{"formula": "gaseous IrI4", "case": "name: iridium tetraiodide", "xc": "CCSD(T)//ωB97X-D3(BJ)", "remark": "not checked against measurements; a ground state's spin is unsure; probably a little low, as the bonds to iodine come out too short", "anion VDE [eV]": 4.13}
{"formula": "single Cu adatom on bare W-terminated WC(0001)", "xc": "transition-state theory on r²SCAN+rVV10", "remark": "this method missed its lab check on barriers", "rate constant k_hop(25 °C) per path, easiest direction [s⁻¹]": 5.9e+08, "rate constant k_hop(100 °C) per path, easiest direction [s⁻¹]": 3.1e+09, "rate constant k_hop(250 °C) per path, easiest direction [s⁻¹]": 2.1e+10, "rate constant k_hop(400 °C) per path, easiest direction [s⁻¹]": 6e+10}
{"formula": "amorphous Si3N4 with areal densities of 4.3 × 10¹⁴ NH2/cm² and 4.3 × 10¹⁴ NH/cm²", "case": "F atom (bonded to Si of the surface) of reacted hexafluorobutadiene (split into C4F5 (on N) and F (on Si)), adsorbed at an areal density of 0.86/nm²", "xc": "r²SCAN on r²SCAN+rVV10 geometries", "remark": "one small patch, and a learned potential made the glass; the surface is metastable, as it has a lower form; other products may be lower", "Bader effective charge of fluorine in the ground state [e]": -0.86, "final-state partial charge on F from Bader analysis, including the charge of the core hole [e]": -0.05, "Bader electrons gained by the adsorbate upon core-hole creation (overestimates the charge transfer)": 0.11}
{"formula": "dissociation of gaseous ZrCl(NH2)2⁻ into ZrCl(NH2)⁻ and NH2", "xc": "ωB97M-V//ωB97X-D3(BJ)", "remark": "not checked against measurements", "reaction energy for dissociation at 0 K [eV]": 4.03}
{"formula": "2H-phase MoSe2 (P63/mmc) with 6.25% substitution of As for Se (dopant density 2.0×10²¹ cm⁻³)", "case": "layered bulk, neutral dopants in a periodic supercell, undoped r2SCAN+rVV10 lattice parameters, without SOC", "xc": "r²SCAN on r²SCAN+rVV10 geometries", "remark": "not checked against measurements", "ΔEV on doping (host-core aligned) [eV]": 0.270, "unfolded spectral weight of the valence band maximum [%]": 80, "As contribution to the valence band maximum [%]": 10, "ΔE_CBM (doped minus undoped, host cores aligned) [eV]": 0.061, "unfolded spectral weight of the conduction band minimum [%]": 95, "atom-projected weight of As at the conduction band edge EC [%]": 0.6}
{"formula": "regular Si-O bond near the interface of monoclinic HfO2(001) on amorphous SiO2", "case": "0.6 Å into the amorphous SiO2 from interface 1, total charge 0, reaction: Si-O + H2O → Si-OH + H-O", "xc": "r²SCAN", "remark": "one path at one site in one model; the bonds that change differ from those named; not checked against measurements", "forward barrier height [eV]": 1.44, "reverse barrier [eV]": 1.42, "reaction energy ΔEr (EFS − EIS) [eV]": 0.02}
{"formula": "gas-phase reaction Zr(OMe)3(OEt) → ZrH(OMe)3 + MeCHO", "xc": "ωB97M-V//PBE0-D3(BJ)", "remark": "not checked against measurements", "enthalpy change of the reaction at 298 K [kJ mol⁻¹]": 225.4, "reaction Gibbs free energy at 298 K and 1 bar [kJ mol⁻¹]": 178, "reaction Gibbs free energy at 500 K and 1 bar [kJ mol⁻¹]": 142, "reaction Gibbs free energy at 700 K and 1 bar [kJ mol⁻¹]": 105}
{"formula": "YMg4Cu", "sg": "Cmmm", "case": "after r2SCAN structural relaxation, unit cell with c < a < b", "xc": "PBEsol + Boltzmann transport with a constant mean free path", "remark": "the same calculation in r2SCAN missed its lab check; so anisotropic that a polycrystal's value can lie far from the mean", "apparent carrier conc. n_Hall at 295 K (from magnitude of avg. RH) [×10²² cm⁻³]": 3.51, "Hall mobility per nm of mean free path at 295 K [cm²/Vs]": 0.891}